Computed values

Within HSEsol, In8Bi3P5 in C2 (remark: doubtful: it includes the strain energy of another functional's geometry) is found to have a mixing enthalpy with respect to P42/mnm InBi and P42/mnm InP of 82.14 meV/atom.
In8Bi7P in Imm2 was studied in BLYP (remark: doubtful: it includes the strain energy of another functional's geometry), where its mixing enthalpy with respect to P42/mnm InBi and P42/mnm InP equals 27.55 meV/atom.